## Sc₂Ti₂Ge₂N in I4/mmm, (100) facet, 10.0 Å thin film
PBEsol results
calculated band gap: 0.00 eV